Q: What does PBE0-D3(BJ)//ωB97X-D3(BJ) give for the gas-phase DEA channel ScI$_2$(OH) + e⁻ → ScI$_2$ + OH⁻ (remark: not checked against measurements)?
A: The reaction threshold energy from thermochemistry at 0 K is 3.75 eV.

Task: estimate the HISS result for a stack of SiO2 on Si(110) (model 2) (at interface 2) (remark: one small model of the interface; the same calculation in HSE06 missed its lab check).
Answer: valence band offset of silicon with amorphous SiO$_2$, as VBM of silicon minus VBM of the amorphous SiO$_2$ 4.19 eV and conduction band offset (CBO) of amorphous SiO$_2$ relative to Si, positive if the amorphous SiO$_2$ CBM is higher 2.95 eV

Q: What does r2SCAN give for an O atom (bonded to 3 In and 1 Zn at 1.95 to 2.25 Å) in amorphous In-Ga-Zn oxide (In:Ga:Zn = 4:2:3) (defect-free, quenched sample 5) (remark: such values missed their lab check; a learned potential made the glass; the sign means little, as η is near 1)?
A: The ¹⁷O C_Q is -1.45 MHz and the quadrupole asymmetry parameter η is 0.92.

Task: estimate the LAK + Boltzmann transport with a constant mean free path result for hexagonal HfRhSn [#189] (after r2SCAN structural relaxation) (remark: the same calculation in r2SCAN missed its lab check; so anisotropic that a polycrystal's value can lie far from the mean; numerically unsure, as it hardly conducts in one direction).
Answer: apparent carrier concentration from the magnitude of the mean Hall coefficient at 295 K 0.117 ×10²² cm⁻³

Q: What does HSE06 give for the complex formed by an O interstitial and an O interstitial in monoclinic hafnium(IV) oxide (charge -1, spin 1/2, about C1 symmetry, nucleus: Hf with 8 O at 2.06 to 2.31 Å, 2.09 Å from the atom with the most spin) (remark: this charge is never the stable one)?
A: The integrated spin magnetization in the atom's Voronoi volume is -0.015 electrons, the local s-channel spin population (PAW-sphere projection) is -0.001 electrons, the site-projected net spin of p character (PAW sphere) is -0.001 electrons and the d-orbital spin population in the atom's PAW sphere is -0.015 electrons.

Task: estimate the r2SCAN-D4//ωB97X-D3(BJ) result for gaseous As(vinyl)2 (name: divinylarsenic) (remark: not checked against measurements).
Answer: vertical ionization energy 7.51 eV, adiabatic ionization energy 7.49 eV, vertical electron affinity (VEA) 1.18 eV, EA (adiabatic) 1.31 eV and VDE of the anion 1.32 eV

Q: What does r2SCAN+rVV10 give for one Fe atom on free-standing monolayer 1H-MoSe2 with two Se vacancies, one in each face and as close as they can be (at the transition state for passing through)?
A: The d$_⊥$ from the sheet mid-plane is 0.00 angstrom, the electrons lost by Fe according to Bader charge analysis is 0.21 e, the Fe magnetic moment (Hirshfeld) is 2.24 μ_B, the total magnetization is 0 μ_B, the shortest iron–molybdenum distance is 2.23 angstrom and the shortest iron–selenium distance is 2.60 angstrom.

Q: What does r2SCAN+rVV10 give for TaCl$_5$ on Si(100)-(2×1) with each dimer atom capped by a single H (coverage 0.85 × 10¹⁴ cm⁻², molecular state)?
A: The adsorbate net charge from Bader analysis is -0.13 e and the change in vacuum level on adsorption is 0.36 eV.

Q: What does harmonic transition-state theory on rev-vdW-DF2 give for SiH$_3$I(ads) → SiH$_3$(ads) + I(ads) on CoSi(100) with mixed Co/Si termination (remark: this method missed its lab check on barriers; it probably has a faster way to split)?
A: The log₁₀ of the forward rate constant k$_f$ (s⁻¹) at 200 °C is 9.6, the log₁₀ of the forward rate constant k$_f$ (s⁻¹) at 300 °C is 10.1, the log₁₀ of the forward rate constant k$_f$ (s⁻¹) at 400 °C is 10.5, the log₁₀(k_−1/s⁻¹), reverse step, per site with θ = 1 for each reacting adsorbate, T = 300 °C is 9.1 and the common logarithm of the reaction probability per molecule striking the surface from the gas at 300 °C is 0.0.

Q: What does PBEsol ΔSCF on r2SCAN+rVV10 geometries give for a Ga atom (bonded to 3 C, and to 3 Ru of the surface) of intact adsorbed GaEt3 on bare Ru(0001) (coverage 0.99 per nm²) (remark: not checked against measurements; at best metastable, as a reacted form is lower)?
A: The core-level Ga 2p3/2 binding-energy shift (relative to Ga bonded to 3 C in gaseous GaEt3, after adding the adsorbate-free surface's work function) is -1.57 eV.

Task: estimate the DD-r2SCAN result for F at a substitutional site in diamond (carbon) (overall spin moment 1 μB when the defect charge is +2, 0 μB when it is +1) (remark: may be a broken-symmetry spin state; such values missed their lab check).
Answer: lattice relaxation energy in charge state +2, starting from the relaxed structure of charge state +1 0.18 eV, Huang–Rhys factor on the q = +2 potential energy surface, starting from the q = +1 structure 3.3, effective harmonic phonon energy of the q = +2 potential energy curve in the +2/+1 configuration coordinate diagram 53 meV, lattice relaxation energy in charge state +1, starting from the relaxed structure of charge state +2 0.21 eV, Huang–Rhys factor on the q = +1 potential energy surface, starting from the q = +2 structure 2.8 and effective harmonic phonon energy of the q = +1 potential energy curve in the +2/+1 configuration coordinate diagram 76 meV

Q: What does PBEsol with spin-orbit coupling give for an NbOI2-type monolayer of NbOI2 (relaxed from a polar start) (remark: not checked against measurements)?
A: The VB edge position at Γ relative to E$_{vac}$ on the upper side is -5.165 eV and the CBM energy at the Γ point referenced to the top-surface vacuum level is -4.550 eV.